Simulation summary

At the PBEsol level, wurtzite-type AlN with boron substituted on 8.33% of the cation sites ((0001) film at 0% biaxial strain, one quasi-random Al44B4N48 cell) (remark: not checked against measurements) shows a lattice constant a of 3.069 Å and a lattice constant c of 4.914 Å.

According to HSE06 on r²SCAN geometries, cubic SiC (3C, F-43m) with 3.12% of the carbon atoms replaced by tellurium (1.5×10²¹ cm⁻³) (periodic array of neutral dopants, at the undoped r2SCAN lattice, no spin-orbit coupling) (remark: not checked against measurements) has a shift of the valence band edge on doping (aligned at the host's cores) of 0.064 eV, a spectral weight kept by the valence band edge of 87 %, a share of the valence band edge on Te of 12 %, a shift of the conduction band edge on doping (aligned at the host's cores) of -0.276 eV, a spectral weight kept by the conduction band edge of 98 % and a share of the conduction band edge on Te of 4.3 %.

According to CCSD(T)//ωB97X-D3(BJ), the gas-phase dissociation EtC≡CEt → CH3CH2CC + C2H5 (parent molecule: 3-hexyne) (remark: not checked against measurements) has a bond dissociation energy at 0 K of 5.29 eV.

At the DD-PBE0 on HSE06 geometries level, O-site N in wurtzite ZnO (charge 0, spin 1/2, about Cs symmetry, nucleus: Zn with 1 N at 1.96 Å and 3 O at 1.97 to 1.99 Å, 1.96 Å from the atom with the most spin) (remark: its structure isn't quite that of the measured centre) shows a quadrupole coupling eQVzz/h of ⁶⁷Zn of -8.40 MHz and a net spin on the atom (in its Voronoi cell) of 0.023 electrons.